crystal & space group & case & method & result & experiment \\
\hline
CsRbV$_2$N$_4$ & #216 & - & HSE06 & lattice constant a 8.236 Å; density 4.473 g/cm³; mean distance to the nearest neighbour 2.191 Å; shortest distance from Cs to its first shell of neighbours 3.415 Å; longest distance from Cs to its first shell of neighbours 3.566 Å & - \\
3R-niobium diselenide & - & -1% biaxial strain in the (0001) plane & r2SCAN+D3(BJ) & lattice constant a 3.424 Å; lattice constant c 19.22 Å; density 6.403 g/cm³; mean distance to the nearest neighbour 2.589 Å; shortest distance from Nb to its first shell of neighbours 2.588 Å; longest distance from Nb to its first shell of neighbours 2.592 Å & unstrained NbSe2 (3R, R3m): a = 3.45, c = 18.88 Å (phase reported at Nb excess x about 0.11); unstrained NbSe2 (hexagonal, high-temperature form): density 6.46 g/cm³ \\